Computed values

Calculations on tetragonal ZrAu6Al (space group P4/mmm) with PBEsol (remark: without LO-TO splitting) yield a top zone-centre optical mode of 192 cm^-1.

Calculations on hexagonal KIrO2 (space group P63/mmc) with PET-OMAD-S (machine-learned potential) yield a Hill shear modulus of 69.90 GPa, a modulus of elasticity (Hill average) of 177.6 GPa, an elastic stiffness coefficient c11 of 305.2 GPa, an elastic stiffness coefficient c12 of 122.2 GPa, an elastic stiffness coefficient c13 of 53.38 GPa and an elastic stiffness coefficient c33 of 168.2 GPa.

With HSE06, we obtain for rhombohedral Sn3SbO4F3 (space group R3) (remark: doubtful: it includes the strain energy of another functional's geometry) a heat of formation of -1.6 eV per atom.

Calculations on monoclinic Sn3S2Se4 (space group Cm) (+0.5% biaxial strain in the (001) plane) with r2SCAN+D3(BJ) yield an energy relative to the unstrained structure of 0.286 meV atom⁻¹ and an average in-plane stress (tensile positive) of 0.354 GPa.

Calculations on trigonal TiZr3S5Se3 (space group P3m1) with r2SCAN+rVV10 yield a Hill shear modulus of 21.39 GPa, a modulus of elasticity (Hill average) of 53.53 GPa, an elastic stiffness coefficient c11 of 130.4 GPa, an elastic stiffness coefficient c12 of 28.54 GPa and an elastic stiffness coefficient c13 of 9.40 GPa.

Calculations on cubic zinc(II) selenide (ZnSe) (space group Fm-3m) (+3% biaxial strain in the (001) plane) with HSE06 yield a computed electronic band gap of 0.0 eV. In experiments on ZnSe (F-43m), the band gap is 2.7 eV (p-type).

With PET-OMAD-S (machine-learned potential), we obtain for hexagonal MgHfZn4 (space group P6/mmm) a Hill shear modulus of 45.11 GPa, a modulus of elasticity (Hill average) of 112.9 GPa, an elastic stiffness coefficient c11 of 180.2 GPa, an elastic stiffness coefficient c12 of 47.47 GPa, an elastic stiffness coefficient c13 of 29.65 GPa and an elastic stiffness coefficient c33 of 122.2 GPa.

Calculations on trigonal ScTiSnN (space group P-3m1) with PET-OMAD-S (machine-learned potential) yield a heat of formation of -1.3 eV per atom.